First-principles data

clean W(110) surface, surface W atom (bonded to 10 W, and to 2 O and Mo of the adsorbate; 0.1 Å above the adsorbate-free surface's top heavy atom) beside intact adsorbed MoO2Cl2, coverage 0.88 per nm² by r2SCAN on r2SCAN+rVV10 geometries (remark: partly dissociated, with a bond stretched by over 18%; at best metastable, as a reacted form is lower) => Q_Bader of W (ground state) 0.55 e, Bader charge on core-ionised W, counting the hole's positive charge 0.00 e